{"compound": "amorphous HfO2 with 6.7 OH per nm²", "system": "trimethylgallium adsorbed on a full inhibitor layer of (dimethylamino)trimethylsilane (bound by SiMe3(NMe2) + H* → SiC3H9* + C2H7N; 2.5 per nm²), less one molecule per cell,, 1.19 nm² cell, gas at 10 Pa", "method": "transition-state theory on rev-vdW-DF2//r2SCAN+rVV10", "remark": "not checked against measurements; one patch of a glass that a learned potential made; with estimated vibrations", "log10(equilibrium coverage) of the molecularly adsorbed species at 250 °C, as a fraction of sites and with reactions neglected": -7.5}
{"compound": "bare TiN(100)", "system": "Mo(CO)6 adsorbed on a full inhibitor layer of benzaldehyde (bound by benzaldehyde → benzaldehyde*; 2.2 per nm²), less one molecule per cell,, 1.78 nm² cell, gas at 10 Pa", "method": "transition-state theory on r2SCAN+rVV10", "remark": "not checked against measurements; its electronic state is in doubt; with estimated vibrations", "log10(equilibrium coverage) of the molecularly adsorbed species at 250 °C, as a fraction of sites and with reactions neglected": -2.6}